Computed values

Calculations on an O atom (bonded to 1 Ga at 1.80 Å, 1 Zn at 1.95 Å and 1 In at 2.14 Å; 3.0 Å from the defect's centre; 1.7 Å into the amorphous In3GaZn2O8 from the interface) at an O vacancy with added F (charge +1; 0.6 Å into the amorphous In3GaZn2O8 from the interface) in a stack of amorphous HfO2 on amorphous In3GaZn2O8 with HSE06 (remark: one small model of the interface; includes a wider rearrangement of the stack) yield an IAO atomic charge of oxygen in the electronic ground state of -0.95 e.

Calculations on an O atom (bonded to 2 Zn at 2.02 to 2.12 Å, 1 Hf at 2.10 Å and 1 In at 2.34 Å; 2.7 Å from the defect's centre; 1.0 Å into the amorphous InGaZn4O7 from the interface) at an O vacancy with added F (charge +1; 0.3 Å into the amorphous InGaZn4O7 from the interface) in a stack of amorphous HfO2 on amorphous InGaZn4O7 with HSE06 (remark: one small model of the interface) yield an IAO atomic charge of oxygen in the electronic ground state of -1.07 e.

Calculations on an O atom (bonded to 4 Al at 1.78 to 2.15 Å; 2.4 Å from the defect's centre; 4.9 Å into the amorphous Al2O3 from the interface at the Ga face (0001) of Al0.25Ga0.75N) at an O vacancy (charge 0; 3.9 Å into the amorphous Al2O3 from the interface at the N face (000-1) of Al0.25Ga0.75N) in a stack of Al$_{0.25}$Ga$_{0.75}$N(0001)–Al$_2$O$_3$ interface structure with HSE06 (remark: one small model of the interface; the glass has partly ordered) yield an IAO atomic charge of oxygen in the electronic ground state of -0.87 e.

Calculations on an O atom (bonded to 3 Al at 1.78 to 1.99 Å; 1.0 Å into the amorphous Al2O3 from the interface) in a stack of amorphous Al2O3 on β-Ga2O3(-201) with HSE06 (remark: one small model of the interface; the glass has partly ordered) yield an IAO atomic charge of oxygen in the electronic ground state of -0.88 e.